DFT results

(201̄)-oriented GaCuTeS surface (space group Cc, monoclinic) / r²SCAN+rVV10 / E_surf 0.56 J m-2
hafnium nickel antimonide (Hf₆NiSb₂) (space group P6̄2m, hexagonal), (112̄0) surface plane, no spin / r2SCAN / E_surf 1.77 J m-2
scandium zirconium nitride (ScZr₂N₃) (space group I4/mmm, tetragonal), (001) surface plane / r2SCAN / E_surf 1.47 J m-2
Ti3Co4Zn (space group R-3m), (11-20) surface / r2SCAN / E_surf 2.38 J m-2
N-melilite (Y₂Si₃O₃N₄), (001) surface plane / r2SCAN (remark: may be polar) / E_surf 3.15 J m-2
lithium lanthanum antimonide (Li₄La₃Sb₄) (space group Immm, orthorhombic), (011) surface plane / r²SCAN+rVV10 / E_surf 0.73 J m-2
RbHfSe2 (space group P-3m1), (10-12) surface / r²SCAN+rVV10 / E_surf 0.46 J m-2
FePd₄ intermetallic (space group I4/m, tetragonal), (121) surface plane / r2SCAN / E_surf 1.52 J m-2